First-principles data

gaseous IrCl3; PBE0-D3(BJ); bond length between the central Ir atom and the ligand Cl atom 2.173 Å
gas-phase ligand exchange Ir(CH2CHCHCH2)Cp + AlCl3 → Ir(CH2CHCHCH2)Cl + AlCpCl2; ωB97X-D3(BJ); newly formed Ir–Cl bond distance in product 1 2.23 Å; Mayer bond order (MBO) of the newly formed Ir–Cl bond in the first product 0.97; Hirshfeld partial charge on the Ir atom of the first product 0.16 e; Al-C distance (new bond, second product) 2.19 Å; Mayer bond order of the second product's new aluminum–carbon bond 2.18; partial atomic charge of aluminum in the second product (Hirshfeld method) 0.46 e